Computed values

the (001) monoclinic zirconium dioxide surface [P2₁/c] (7.8 Å film) was studied in PBEsol, where its mean NN distance equals 1.994 Å, its extent of the slab's atomic coordinates along the surface normal equals 7.194 Å and its shortest interatomic contact equals 1.968 Å.
Within LDA, the (112̄0) RhCu surface [P6̄m2] (8.0 Å film) (remark: doubtful) is found to have a magnetic moment per atom of 0.00 μB/atom.
SrCuSb [P6₃/mmc] was studied in r2SCAN, where its density of states within about 0.4 eV of the Fermi energy equals 0.183 states/eV per atom.
Within PBE, the (100) surface of Sc3In2N5 [C2/m] (14.0 Å film) is found to have a surface energy per unit area of 2.14 J/m^2.
Within PBEsol, monoclinic CoGe [C2/m] is found to have a shortest interatomic contact of 2.353 Å.
Al₂Ga₄P₂As₃Sb [Cm] was studied in SCAN, where its electron effective mass equals 0.14 m₀.
The (110) surface of rutile GeO2 [P42/mnm] (9.4 Å film) was studied in HSE06@PBE, where its calculated minimum vertical band gap equals 2.920 eV. When bulk GeO2 (rutile, P42/mnm) is measured, the band gap is 4.6 eV.
Within WC, the (110) surface of Mg3Zn2O5 [I4/mmm] (4.2 Å film) is found to have an electron affinity χ of 2.63 eV.
Within PBEsol, the (112̄0) CdHgSeTe surface [R3m] (6.7 Å film) is found to have an ionization potential (IP) of 5.22 eV.
Within LDA, carbon replacing phosphorus (C_P) in boron phosphide [R3m] (1 in 25) (remark: doubtful) is found to have a total spin moment per cell of 0.338 μ_B and a maximum atom-resolved spin moment of 0.010 μ_B.
Within PBE, the (100) matlockite-type SrFBr surface (4.2 Å film) is found to have an ionization potential (IP) of 7.28 eV.
Within PBEsol, the (010) ScAlN₂ surface [Pmmn] (8.7 Å film) is found to have an ionization potential (IP) of 4.02 eV.